Simulation summary

1. CH3NH(ads) → CH3(ads) + NH(ads) on Mo(111): r²SCAN+rVV10//rev-vdW-DF2 (remark: the same calculation in rev-vdW-DF2 missed its lab check) activation barrier from the adsorbed reactant 1.65 eV
2. CH3NC(CH3)NC* → CH2NC(CH3)NC* + H* on Ir(111): rev-vdW-DF2 (remark: this method missed its lab check) activation barrier from the adsorbed reactant 0.50 eV